Calculated properties

According to DFT-r2SCAN, La₂BiH₃ [P3̄m1] has a ρ of 7.14 g/cm3, a ΔE vs. competing phases of 32 meV atom⁻¹ and an E_coh of 3.72 eV per atom.